First-principles data

Cd₅ZnS₂Te₄ (space group P3m1, trigonal) by AM05 (remark: doubtful: the gap is so narrow that the bands may be inverted) => hole effective mass (harmonic mean over directions) 0.176 m₀
Al6NP4As (space group P3m1) by OFR2 => hole effective mass (harmonic mean over directions) 0.366 m₀
Bi₂P₂Te₄IBr₃ (space group Cm, monoclinic) by rVV10 => hole effective mass (harmonic mean over directions) 0.936 m₀, polycrystalline shear modulus in the Voigt-Reuss-Hill approximation 10.62 GPa, VRH-averaged elastic modulus E 27.73 GPa, highest Gamma-point phonon wavenumber of the calculated cell 268.8 cm⁻¹, mixing enthalpy with respect to Pm BiPTe₂I₂ and Pm BiPTe₂Br₂ 2.121 meV atom⁻¹, Hill-averaged Poisson ratio 0.306
PdPtGe₂S₄Se₂ (space group Cm, monoclinic) by rVV10 => hole effective mass (harmonic mean over directions) 1.077 m₀, polycrystalline shear modulus in the Voigt-Reuss-Hill approximation 12.52 GPa, VRH-averaged elastic modulus E 33.08 GPa, highest Gamma-point phonon wavenumber of the calculated cell 381.3 cm⁻¹, mixing enthalpy with respect to C2/m PtGeS₂Se and C2/m PdGeS₂Se -0.683 meV atom⁻¹, Hill-averaged Poisson ratio 0.322
GaAlS₃ (space group R3c, rhombohedral) by MS-PBEl => hole effective mass (harmonic mean over directions) 0.644 m₀
Cs₄InF₅ (space group I4, tetragonal) by optB88-vdW => hole effective mass (harmonic mean over directions) 2.517 m₀
LiTl₄Br₃I₂ (space group C2/m, monoclinic) by DFT-PBEsol => hole effective mass (harmonic mean over directions) 0.538 m₀, polycrystalline shear modulus in the Voigt-Reuss-Hill approximation 6.72 GPa, VRH-averaged elastic modulus E 17.42 GPa, Hill-averaged Poisson ratio 0.297, vL (polycrystal) 1.920 km s⁻¹
Ba2Cd4P2SbAs (space group I4mm) by GLLB-SC => hole effective mass (harmonic mean over directions) 0.362 m₀
MgAg2SiTe4 (space group I-4) by DFT (LDA) => hole effective mass (harmonic mean over directions) 0.233 m₀
TlInZnSiTe₄ (space group I222, orthorhombic) by hybrid DFT (HSE06) => hole effective mass (harmonic mean over directions) 0.418 m₀
Sr₂In₂Al₂Te₅Se₃ (space group P1, triclinic) by DFT-PBEsol => hole effective mass (harmonic mean over directions) 0.638 m₀, polycrystalline shear modulus in the Voigt-Reuss-Hill approximation 14.96 GPa, VRH-averaged elastic modulus E 37.80 GPa, highest Gamma-point phonon wavenumber of the calculated cell 348.0 cm⁻¹, mixing enthalpy with respect to P4/nbm SrInAlTe₄ and P4/nbm SrInAlSe₄ 14.69 meV atom⁻¹, Hill-averaged Poisson ratio 0.263
CsCuC₂ (space group P4/mmm, tetragonal) by DFT (r2SCAN) (remark: doubtful) => hole effective mass (harmonic mean over directions) 0.946 m₀
Mg₂Ge₂P₃Sb (space group C2, monoclinic) by DFT (LDA) => hole effective mass (harmonic mean over directions) 0.203 m₀
Ba₃Lu₂S₆ (space group I4/mmm, tetragonal) by r2SCAN-L => hole effective mass (harmonic mean over directions) 0.753 m₀
SrLi₂S₂ (space group P3̄m1, trigonal) by vdW-DF3-opt2 => hole effective mass (harmonic mean over directions) 0.637 m₀, polycrystalline shear modulus in the Voigt-Reuss-Hill approximation 33.27 GPa, VRH-averaged elastic modulus E 80.44 GPa, C11 84.81 GPa, C12 20.94 GPa
MgB₂O₄ (space group Cccm, orthorhombic) by DFT-PBEsol (remark: doubtful) => hole effective mass (harmonic mean over directions) 1.120 m₀